First-principles data

PBEsol ΔSCF on r2SCAN+rVV10 geometries run on H–Si(100)(2×1) with one Si–H bond per dimer atom, S atom (in ClOS; bonded to O and Cl) of reacted SOCl2 (split into ClOS (on Si) and Cl (on Si)), areal coverage of 0.85 per square nanometer (remark: not checked against measurements; other products may be lower; less sure, as electrons probably drifted into a level that the hole pulls down) finished: core-level S 2p3/2 binding-energy shift (relative to S bonded to O and 2 Cl in gaseous SOCl2) = -4.92 eV
HSE06 on r2SCAN geometries run on amorphous In-Ga oxide (In:Ga = 1:1), metal atom (of those within 4 Å) whose 1s level changes most at an O vacancy (charge +2) (remark: such values missed their lab check; a learned potential made the glass; some sites include a lasting rearrangement of the glass) finished: size of the quadrupole coupling C_Q of ⁷¹Ga (mean over 6 sites where that is Ga) = 18.8 MHz, size of the quadrupole coupling C_Q of ⁷¹Ga (lowest of 6 sites where that is Ga) = 8.0 MHz, size of the quadrupole coupling C_Q of ⁷¹Ga (highest of 6 sites where that is Ga) = 26.2 MHz, scatter (1σ) of the size of the quadrupole coupling C_Q of ⁷¹Ga (over 6 sites where that is Ga) = 8.2 MHz
HISS run on zinc-blende SiGe (F-43m), interstitial Mn, an ordered alloy, net spin 4 μB at charge +1 and 3 μB at charge 0 (remark: the spin is unsure; one charge would lose its carrier to a band) finished: mass-weighted displacement ΔQ between the charge states (+1/0) = 1.56 amu^½ Å, largest displacement of an atom between the charge states (+1/0) = 0.08 Å
r2SCAN on r2SCAN+rVV10 geometries run on clean Mo(110) surface, C atom (in C12H11Mo; bonded to H, 2 C and Mo; one of 6 alike) of reacted Mo(C6H6)2 (split into C12H11Mo (on Mo) and H (on Mo)), areal coverage of 0.89 per square nanometer (remark: other products may be lower) finished: Bader charge of C (ground state) = -0.18 e, Bader charge of C (with the core hole, counting its charge) = -1.27 e, adsorbate's gain of Bader electrons with the core hole (which overstates the charge transfer) = 0.84, range of the initial-state C 1s shifts over the like atoms (highest less lowest) = 0.52 eV
scalar-relativistic r2SCAN run on pair of neutral I and Cs atoms in vacuum, lowest-energy state found, classical scattering from the repulsive branch, as a function of c.m. collision energy (remark: not checked against measurements) finished: momentum-transfer cross section (at 100 eV) = 6.80 Å², momentum-transfer cross section (at 300 eV) = 4.09 Å², momentum-transfer cross section (at 1000 eV) = 2.21 Å², momentum-transfer cross section (at 3000 eV) = 1.15 Å²
r²SCAN run on In2O3 in the amorphous state, O atom (bonded to 4 In; 2.61 Å from the defect) at interstitial H (charge -1; as H on metal; nearest metals In at 1.8 Å, In at 2.0 Å, In at 2.2 Å, In at 3.0 Å and In at 3.4 Å) (remark: such values missed their lab check; a learned potential made the glass; usually not the lowest form at this charge; includes a lasting rearrangement of the glass) finished: quadrupole coupling C_Q of ¹⁷O = 2.99 MHz, field-gradient asymmetry η = 0.25
transition-state theory on ωB97M-V//PBE0-D3(BJ) run on gas-phase reaction Zr(NEt2)4 + H2O → Zr(NEt2)3(OH) + HNEt2 (remark: not checked against measurements; the reactants first form a complex; the barrier from the reactants' complex may be much higher) finished: log10 of the rate per molecule in s⁻¹ under 100 Pa of the co-reactant (200 °C) = 3.0, log10 of the rate per molecule in s⁻¹ under 100 Pa of the co-reactant (300 °C) = 2.7, log10 of the rate per molecule in s⁻¹ under 100 Pa of the co-reactant (400 °C) = 2.6
transition-state theory on HSE06-D3(BJ)//r2SCAN+rVV10 run on a-HfO2 (6.7 OH/nm²), reaction O-H* + HfCp(NMe2)3 → O-Hf(C5H5)(NMe2)2* + HNMe2 (HfCp(NMe2)3 = (cyclopentadienyl)tris(dimethylamido)hafnium) at a full inhibitor layer of 3-hexyne (bound by hexyne + H* → C6H11*; 2.5 per nm²), 1.19 nm² supercell, gas pressure 10 Pa (remark: not checked against measurements; a surface atom is drawn up, over an unknown barrier; an unconfirmed saddle; one patch of a glass that a learned potential made; with estimated vibrations) finished: Arrhenius activation energy of the reaction from the adsorbed state (250 °C) = 2.28 eV, log10 of the rate constant of the reaction from the adsorbed state in s⁻¹ (250 °C) = -13.9, log10 of the reverse rate constant in s⁻¹ (250 °C) = 7.1, log10 of the reaction probability per collision (250 °C) = -26.4
r2SCAN + defect scattering theory run on Nb (Im-3m), point defect Si_{Nb} finished: residual resistivity in the dilute limit = 4.97 μΩ cm per at.%
PBE0-D3(BJ) on r2SCAN+rVV10 geometries run on porous OSG (SiCOH) with CH3/Si = 2/3 (Si27C18O45H54 cell), reaction Si-O + NH3 → Si-NH2 + H-O of one molecule with one Si-O bond, a single 1.64 Å bond, picked for its low TS energy, between the attacked Si (bound to 3 O, 1 C) and the leaving O (bound to 2 Si, bond angle 131°) (remark: not checked against measurements; the glass is a bond-switching model) finished: energy of the molecule beside the bond before it reacts (relative to the free gas and the empty glass) = -0.31 eV
r2SCAN+rVV10 run on a 4-layer stack of WSe2 in AbA BcB CbC AcA stacking, sites lettered from the bottom, anions in capitals finished: lattice constant (fixed at the lone layer's) = 3.303 Å
ωB97M-V//ωB97X-D3(BJ) run on gas-phase dissociation ReO2(OMe)⁺ → ReO2⁺ + OCH3 (remark: not checked against measurements; a ground state's spin is unsure) finished: dissociation energy at 0 K = 5.00 eV